First-principles data

Compound, Case, Theory, Remark, ΔE‡_rev (adsorbed products → TS) [eV]
"hydroxylated α-cristobalite SiO2(101) (4.9 OH/nm², single silanols)", "etch step (*O)SiF2(CH3) + HF(g) + NH3(g) → *OH + NH3(g) + SiF3(CH3)(g) (HF breaking the last Si-O back bond, with NH3 as the proton's relay), 1.63 nm² surface cell", HSE06-D3(BJ)//r2SCAN+rVV10 with a ωB97M-V cluster correction, r2SCAN+rVV10 missed its lab check on barriers; a barrierless path may exist; a higher saddle may lie on the way; the saddle covers only a later part of the step; the saddle covers only part of the step, 0.19